BaMnO3 (P63mc), +0.75% biaxial strain in the (0001) plane | WC | net moment: 0.60 μB/atom
Co4HfNbSi4 (Cmmm, no. 65) | RPBE | energy of formation: -0.60 eV/atom
In3GaPSb3 (Pmm2), +2.25% biaxial strain in the (001) plane | PBE | energy relative to the unstrained cell: 6.134 meV/atom | mean in-plane stress, positive in tension: 1.296 GPa
Co2Ni3CuAl6 (Cm, no. 8), -3% [001] uniaxial strain | PBE | volume: 12.0 Å³/atom